DFT results

r²SCAN predicts that AgAlSeS [Cc, #9] has a density of 4.47 g/cm³, an energy above competing phases of 4 meV/atom and a cohesive energy of 3.81 eV/atom.
r2SCAN+rVV10 predicts that ordered HgTe$_{0.25}$S$_{0.75}$ [Pmn2$_{1}$, #31] has a density of 7.70 g/cm³, an energy above competing phases of 46 meV/atom, a cohesive energy of 2.01 eV/atom and a states at Fermi level of 0.00 per eV per atom.
r²SCAN gives orthorhombic perovskite SrHfO$_{3}$ [Pnma, #62] a density of 7.64 g/cm³, an energy above competing phases of -49 meV/atom and a cohesive energy of 6.99 eV/atom. In the lab, it shows a density of 7.6 g/cm³ (orthorhombic perovskite).
r²SCAN gives Nb5Ge3 [I4/mcm] a density of 8.43 g/cm³, an energy above competing phases of -39 meV/atom, a cohesive energy of 6.01 eV/atom and a states at Fermi level of 0.41 per eV per atom. In the lab, Nb5Ge3 (I4/mcm) shows a density of 8.55 g/cm³ (W5Si3 type, X-ray density).
r²SCAN gives wolframite InTaO$_{4}$ [P2/c, #13] a density of 8.23 g/cm³, an energy above competing phases of -58 meV/atom and a cohesive energy of 6.25 eV/atom.
r²SCAN gives Y$_{5}$Au$_{2}$ [C2/c, #15] a density of 7.02 g/cm³, an energy above competing phases of 28 meV/atom, a cohesive energy of 4.50 eV/atom and a states at Fermi level of 0.84 per eV per atom.
r2SCAN+rVV10 predicts that NaCo(SO4)2 [C2/m] (no spin) has a density of 3.43 g/cm³ and a cohesive energy of 4.49 eV/atom.
LAK predicts that Sr2CaP2 [Pnma] has a density of 3.12 g/cm³ and an energy above competing phases of 85 meV/atom.
r2SCAN+rVV10 gives ordered Ga$_{0.75}$Al$_{0.25}$Se [P6$_{3}$mc, #186] a density of 4.65 g/cm³, an energy above competing phases of 17 meV/atom and a cohesive energy of 3.67 eV/atom.
r2SCAN+U predicts that O3-NaCoO$_{2}$ (spin-paired calculation) has a density of 5.08 g/cm³.
r²SCAN predicts that calcio-olivine (Ca$_{2}$SiO$_{4}$) has a density of 2.98 g/cm³, an energy above competing phases of -24 meV/atom and a cohesive energy of 6.21 eV/atom. Experiment gives Ca2SiO4 (Pnma) a density of 2.97 g/cm³ (γ, 298 K).
r²SCAN predicts that Ti$_{7}$TaC$_{8}$ [Fm$\bar{3}$m, #225] has a density of 6.19 g/cm³, an energy above competing phases of -2 meV/atom, a cohesive energy of 7.33 eV/atom and a states at Fermi level of 0.17 per eV per atom.
r²SCAN gives Mg4HgS5 [I4/m] a density of 4.12 g/cm³, an energy above competing phases of 70 meV/atom and a cohesive energy of 3.53 eV/atom.
r²SCAN gives HoTiGe [P4/nmm, #129] a density of 7.63 g/cm³ and a states at Fermi level of 0.38 per eV per atom.
r2SCAN+rVV10 gives ScI$_{2}$Cl [C2/m, #12] a density of 3.91 g/cm³, an energy above competing phases of 21 meV/atom and a cohesive energy of 3.88 eV/atom.
r²SCAN gives Tl2Sr2O5 [Cmc21] a density of 7.80 g/cm³, an energy above competing phases of -8 meV/atom and a cohesive energy of 4.27 eV/atom.